DFT results

[LDA on r2SCAN+rVV10 geometries] freestanding (111)-oriented HfO2 thin film 5 cation layers thick, cut from the ferroelectric orthorhombic Pca2_1 phase, c as the polar axis, 2 O removed from each side per 45 Å² cell, 2 F added for every O removed (remark: not checked against measurements; includes the effect of the field from its faces' net charge): surface excess energy per unit area, averaged over the top and bottom surfaces and referenced to the crystal and free HF and H2O at 0 K = 0.096 J m-2
[r2SCAN+rVV10] a free-standing (111) film of 5 cation layers cut from non-polar orthorhombic (Pbcn) Hf0.5Zr0.5O2, indexed on a 4.9 × 5.7 × 5.2 Å cell, Hf and Zr in alternate planes, in-plane lattice relaxed, with areas as cut, bare (remark: not checked against measurements; the film left that phase as it relaxed, and what it became depends on the search): slab energy in excess of the bulk crystal divided by the total area of both surfaces = 0.932 J m-2, energy measured from that of the bulk P21/c monoclinic structure = 413.1 meV per cation, absolute electrostatic potential energy difference between the vacuum regions on either side of the slab = 0.01 eV
[r2SCAN+rVV10] freestanding (0001)-oriented film of wurtzite ZnO (P63mc, 6 cation layers thick), 2 by 2 cell, the positive face taking up 4 Cl⁻ and the negative face the same number of H⁺ for every 36 Å² (remark: not checked against measurements; includes the effect of the field from its faces' net charge): surface excess energy per unit area relative to the parent crystal and gaseous HCl at 0 K, averaged over both sides = 0.543 J m-2, energy relative to bulk wurtzite (P63mc) and isolated HCl at 0 K = 102.2 meV per cation
[r2SCAN on r2SCAN+rVV10 geometries] a free-standing (10-10) film of 3 cation layers cut from α (corundum, R-3c) Ga2O3, indexed on a 5.0 × 5.0 × 13.4 Å cell, bare (remark: not checked against measurements; the film left that phase as it relaxed, and what it became depends on the search): slab energy in excess of the bulk crystal divided by the total area of both surfaces = 1.392 J m-2, energy relative to bulk β (C2/m) = 999.8 meV per cation, absolute electrostatic potential energy difference between the vacuum regions on either side of the slab = 0.66 eV